Calculated properties

NiAl4Sn (P4/mmm) / DFT (PBEsol) / lowest optical phonon at the zone centre (negative if imaginary): 105.1 cm⁻¹
MoNi2 (P6/mmm) / DFT (PBEsol) / lowest optical phonon at the zone centre (negative if imaginary): 105.1 cm⁻¹
ordered YFe2Si1.5Ge0.5 (Amm2) / DFT (PBEsol) / lowest optical phonon at the zone centre (negative if imaginary): 112.2 cm⁻¹
MgCdS2 (R3m), at 3 GPa / DFT (PBEsol) / lowest optical phonon at the zone centre (negative if imaginary): 49.71 cm⁻¹ / mean lattice thermal conductivity at 300 K: 8.406 W/(m K) / lattice thermal conductivity across the c axis at 300 K: 9.332 W/(m K) / lattice thermal conductivity along the c axis at 300 K: 6.554 W/(m K) / mean lattice thermal conductivity at 300 K with a single isotope of each element: 8.607 W/(m K)
Ba3ZnO (Pm-3m), keeping the Ca3ZnO lattice / hybrid DFT (HSE06) / lowest optical phonon at the zone centre (negative if imaginary): -81.62 cm⁻¹
BaCoPtP2 (I-4m2) / DFT (PBEsol) / lowest optical phonon at the zone centre (negative if imaginary): 80.18 cm⁻¹
HgMg3Se3Te (P3m1), +2.4% biaxial strain in the (11-20) plane / hybrid DFT (HSE06) / lowest optical phonon at the zone centre (negative if imaginary): 26.95 cm⁻¹
Rh2Cu3 (R-3m), +1.5% isotropic strain within the (0001) plane / PET-MAD-S 1.6 (machine-learned potential) / lowest optical phonon at the zone centre (negative if imaginary): 75.85 cm⁻¹
NaTlTeSe4 (Cm) / DFT (r2SCAN) / lowest optical phonon at the zone centre (negative if imaginary): 24.18 cm⁻¹
Mg3In2O6 (R3m) / DFT (PBEsol) / lowest optical phonon at the zone centre (negative if imaginary): 57.57 cm⁻¹ / mean electronic relative permittivity: 3.944 / long-wavelength refractive index (mean over directions): 1.986
NbVB8 (C2/m), external pressure of 6 GPa / DFT (PBEsol) / lowest optical phonon at the zone centre (negative if imaginary): 239.5 cm⁻¹
Ba2Ta2O7 (Imma) / DFT (PBEsol) / lowest optical phonon at the zone centre (negative if imaginary): -28.40 cm⁻¹ / mean electronic relative permittivity: 4.997 / long-wavelength refractive index (mean over directions): 2.235
Ti4WCo3 (P4/mmm) / DFT (PBEsol) / lowest optical phonon at the zone centre (negative if imaginary): 68.26 cm⁻¹
Ti2Cr (Cmcm), uniaxial strain ε = -1.2% along [010] / PET-MAD-S 1.6 (machine-learned potential) / lowest optical phonon at the zone centre (negative if imaginary): 126.4 cm⁻¹
K3InI4 (I4/mmm), uniaxial strain ε = +2% along [100] / DFT (PBEsol) / lowest optical phonon at the zone centre (negative if imaginary): 11.18 cm⁻¹ / mean electronic relative permittivity: 3.945 / long-wavelength refractive index (mean over directions): 1.986
SrRhGe3 (I4mm), at 2.5 GPa / DFT (PBEsol) / lowest optical phonon at the zone centre (negative if imaginary): 106.6 cm⁻¹
Ga5N4P (Imm2) / DFT (PBEsol) / lowest optical phonon at the zone centre (negative if imaginary): 100.1 cm⁻¹
Ti4Al3 (P6/mmm), strained +1.5% in shear between [1-100] and [0001] / DFT (r2SCAN) / lowest optical phonon at the zone centre (negative if imaginary): 167.6 cm⁻¹
SrCaNCl (P-3m1) / DFT (r2SCAN) / lowest optical phonon at the zone centre (negative if imaginary): 53.43 cm⁻¹ / mean electronic relative permittivity: 4.286 / long-wavelength refractive index (mean over directions): 2.070 / birefringence (extraordinary less ordinary index): -0.089
Ge9C (R3m), uniaxial strain ε = +1.6% along [0001] / DFT (r2SCAN) / lowest optical phonon at the zone centre (negative if imaginary): 51.33 cm⁻¹
Be4SeO7 (F-43m) / DFT (r2SCAN) / lowest optical phonon at the zone centre (negative if imaginary): 161.3 cm⁻¹
La6InAgZn4 (I4/mmm), +2.4% uniaxial strain along [001], other dimensions held / DFT (r2SCAN) / lowest optical phonon at the zone centre (negative if imaginary): 26.93 cm⁻¹
W3Si4 (I4/mmm) / SevenNet-0 (machine-learned potential) / lowest optical phonon at the zone centre (negative if imaginary): 59.44 cm⁻¹
Rb2NaInI4 (P2/m) / DFT (PBEsol) / lowest optical phonon at the zone centre (negative if imaginary): 22.81 cm⁻¹ / mean electronic relative permittivity: 3.770 / long-wavelength refractive index (mean over directions): 1.942